When Ti on Hf's site next to interstitial H in HfO2 (space group Pca21) (charge +1, C1 symmetry, atom: the defect's H, with 1 O, 1 Ti and 1 Hf as neighbours) is calculated with DFT (r2SCAN), the d(H···O) to the closest acceptor that O–H points towards is 1.81 Å, the oxygen–oxygen distance from the donor to the closest acceptor that its O–H bond points towards is 2.62 Å and the donor–hydrogen–acceptor angle for O–H and the nearest acceptor it faces (O) is 138 °.
We ran DFT (r2SCAN) on a defect pair of a missing yttrium atom and hydrogen at an interstitial site in bixbyite yttrium(III) oxide (charge -2, C1 symmetry, atom: the defect's H, with 1 O as neighbours) and found that its d(H···O) to the closest acceptor that O–H points towards is 2.25 Å, its oxygen–oxygen distance from the donor to the closest acceptor that its O–H bond points towards is 3.08 Å and its donor–hydrogen–acceptor angle for O–H and the nearest acceptor it faces (O) is 143 °.